First-principles data

- Ca2Au6Si in Fm-3m: DFT (r2SCAN) absorption cross section per particle volume (C<sub>abs</sub>/V) for a small sphere immersed in water, 400 to 700 nm 22 μm²/μm³, absorption cross section per particle volume (C<sub>abs</sub>/V) for a small sphere immersed in water, 700 to 1350 nm 3.6 μm²/μm³
- K<sub>2</sub>Y<sub>2</sub>ZrS<sub>6</sub> in C2/m: r²SCAN with spin–orbit coupling energy separation of the spin-split valence bands 0.00 meV, linear spin-splitting coefficient for holes 0.00 eV Å, SOC-induced conduction-band spin splitting 0.00 meV, spin-splitting parameter α of the conduction band 0.00 eV Å
- orthorhombic Ba4BiScTi4O15 in Cmmm, no. 65: r²SCAN shifted to the HSE06 gap n<sub>∞</sub> 2.34, high-frequency dielectric constant 5.47, n at 589 nm 2.44, long-wavelength Δn 0.015, double refraction for 589 nm light 0.017, Abbe number V<sub>d</sub> 17
- C<sub>18</sub>H<sub>48</sub>Si<sub>4</sub>Sn in R3, Mössbauer hyperfine parameters of 119Sn: r²SCAN+rVV10 Sn isomer shift relative to CaSnO<sub>3</sub> or SnO<sub>2</sub> 1.54 mm/s, electric quadrupole splitting at the tin nucleus 0.17 mm/s, Sn-site V<sub>zz</sub> -2.03 ×10²¹ V/m², η<sub>Q</sub>(Sn) 0.00
- Ag<sub>2</sub>CdSBr<sub>2</sub> in Cmc2<sub>1</sub>: r²SCAN+rVV10 nearest-neighbour bond length d(Cd–S) 2.44 Å, nearest-neighbour bond length d(Ag–S) 2.45 Å, nearest-neighbour bond length d(Ag–Br) 2.68 Å
- CoPd<sub>6</sub>Au in P4/mmm: DFT (r2SCAN) nearest-neighbour bond length d(Co–Pd) 2.70 Å, NN Pd–Pd separation 2.70 Å, nearest-neighbour bond length d(Pd–Au) 2.76 Å
- Zr2V3Fe in R-3m: DFT (r2SCAN) (remark: metallic, and in good metals electrons carry most of the heat) bulk/shear modulus ratio 2.44, longitudinal acoustic velocity 5.19 km s⁻¹, transverse speed of sound 2.67 km s⁻¹, average sound velocity 2.99 km s⁻¹, characteristic Debye temperature Θ 352 K, glass limit of κ<sub>lat</sub> 0.92 W m⁻¹ K⁻¹
- Na<sub>3</sub>Ag(NO<sub>3</sub>)<sub>4</sub> in R32: DFT (r2SCAN) electron DOS mass m<sub>de</sub> 2.2 m₀, CB effective density of states at 300 K 8.4e+19 cm⁻³, energy difference between the first and second conduction bands 0.70 eV, m<sub>h</sub>* 5.9 m₀, m*<sub>DOS</sub>,h 13 m₀, hole effective density of states (Nv) at 300 K 1.1e+21 cm⁻³
- BaCuSnP in P4/nmm, Mössbauer hyperfine parameters of 119Sn: r²SCAN+rVV10 Sn isomer shift relative to CaSnO<sub>3</sub> or SnO<sub>2</sub> 2.27 mm/s, electric quadrupole splitting at the tin nucleus 0.77 mm/s, Sn-site V<sub>zz</sub> -9.33 ×10²¹ V/m², η<sub>Q</sub>(Sn) 0.00
- YPd<sub>5</sub>Al in P4/mmm: DFT (r2SCAN) Y-site V<sub>zz</sub> -1.00 ×10²¹ V/m², η<sub>Q</sub>(Y) 0.00, Al-site V<sub>zz</sub> -0.44 ×10²¹ V/m², η<sub>Q</sub>(Al) 0.00, magnitude of e²qQ/h at the Al site 1.57 MHz, highest Al NQR frequency 0.471 MHz
- C<sub>17</sub>H<sub>18</sub>ClNO in P-1: r²SCAN+rVV10 m<sub>e</sub>* 12.00 m₀
- AgCuSb2Se4 in C2: r²SCAN+rVV10 elastic constant C<sub>46</sub> 1.7 GPa
- Cs2MoSCl5 in I4mm: r²SCAN+U+rVV10 magnetic moment per atom 0.00 μB/atom
- CaLaCu<sub>2</sub> in P2<sub>1</sub>/m: DFT (r2SCAN) ρλ figure of merit along the worst transport axis 42.7 ×10⁻¹⁶ Ω m²
- LaYIrGa in Amm2: DFT (r2SCAN) N(E<sub>F</sub>) with SOC 0.75 per eV per atom
- LiAg5Br6 in P3m1: r²SCAN+rVV10 Li-site V<sub>zz</sub> 0.056 ×10²¹ V/m², η<sub>Q</sub>(Li) 0.00, magnitude of e²qQ/h at the Li site 0.054 MHz, highest Li NQR frequency 0.027 MHz